Q: What does hybrid DFT (HSE06) give for monoclinic Hg1 In4 Se1 Te2 in P2/m (remark: doubtful: it includes the strain energy of another functional's geometry)?
A: The E$_{form}$ is -0.29 eV/atom.

Task: estimate the DFT (LDA) result for Ag4Au2InSn in P3m1 (2 + 2 superlattice).
Answer: E$_{form}$ 0.04 eV/atom

Q: What does DFT (LDA) give for rocksalt InSe in Fm$\bar{3}$m?
A: The E$_{form}$ is -0.45 eV/atom.
In the lab, InSe (phase not stated) shows a formation enthalpy of -0.6115 eV/atom (298.15 K).

Task: estimate the PET-OMat-S (machine-learned potential) result for MnCoRu4Sb2 in P4/mmm (1 + 1 superlattice).
Answer: volume per atom 15.0 Å3/atom

Task: estimate the DFT (PBEsol) result for monoclinic La1 O8 Ta2 Y1 in P2 (superlattice with 1/1 periodicity).
Answer: E$_{form}$ -3.32 eV/atom

Q: What does DFT (r2SCAN) give for orthorhombic Nb1 Pd3 in Pmmn?
A: The E$_{form}$ is -0.45 eV/atom.

Q: What does DFT (PBEsol) give for trigonal Sn1 Te2 Zn1 in P$\bar{3}$m1 (superlattice with 3/3 periodicity)?
A: The volume per atom is 26.6 Å3/atom.

Task: estimate the MACE-MPA-0 (machine-learned potential) result for Ru3Co2Cu in P3m1.
Answer: Voigt–Reuss–Hill shear modulus 109.7 GPa, VRH Young's modulus 282.5 GPa, C11 409.1 GPa, C12 157.0 GPa, C13 121.6 GPa and C33 380.7 GPa

Q: What does WC give for tetragonal ordered Fe$_{3}$Al$_{0.5}$Ga$_{0.5}$ in P4/mmm (superlattice with 1/1 periodicity)?
A: The E$_{form}$ is -0.15 eV/atom.

Q: What does DFT (PBEsol) give for tetragonal Cl1 Pr1 S1 in P4/nmm?
A: The lattice constant a is 4.172 Å, the length of lattice vector c is 7.439 Å, the crystallographic density D$_{x}$ is 5.346 g/cm^3, the average distance from each atom to its closest neighbor is 2.809 Å and the mean Pr–neighbor distance (9 nearest neighbors) is 2.937 Å.

Task: estimate the DFT (PBEsol) result for monoclinic ordered TiPdSi$_{0.5}$Ge$_{0.5}$ in P2$_{1}$/m (superlattice with 2/2 periodicity).
Answer: computed VBM–CBM gap 0.00 eV

Q: What does hybrid DFT (HSE06) give for ScHf2As in Cmcm?
A: The volume per atom is 20.6 Å3/atom.